Calculated properties

AgAsCsK in Ama2, #40 | HSE06 | polycrystalline transverse sound velocity: 1.230 km s⁻¹ | elastic Debye temperature θD: 126.3 K